Computed values

## the gas-phase reaction CH3CH2OH + cyclo[OSiH2OSiH2] → CH3CH2OSiH2OSiH2OH, second reactant: a molecular model of a siloxane ring of two Si; surface modeled: silica
ωB97X-D3(BJ) results
Hirshfeld partial charge on Si at the reaction center of the product: 0.47 e

## the gas-phase reaction CH3CH2SH + cyclo[OSiH2OSiH2OSiH2] → CH3CH2SSiH2OSiH2OSiH2OH, second reactant: a molecular model of a siloxane ring of three Si; surface modeled: silica
ωB97X-D3(BJ) results
Hirshfeld partial charge on Si at the reaction center of the product: 0.39 e

## gas-phase reaction H2O + Si(O)(OSiH3)2 → Si(OH)2(OSiH3)2, second reactant: a molecular model of a silanone, which is an Si=O; surface modeled: silica
ωB97X-D3(BJ) results
Hirshfeld partial charge on Si at the reaction center of the product: 0.60 e

## gas-phase reaction Si(CH3)3(OCH3) + cyclo[CH2SiH2CH2SiH2] → Si(CH3)3(CH2SiH2CH2SiH2OCH3), second reactant: a molecular model of a carbosilane ring of two Si; surface modeled: a low-k organosilicate
ωB97X-D3(BJ) results
Hirshfeld partial charge on Si at the reaction center of the product: 0.39 e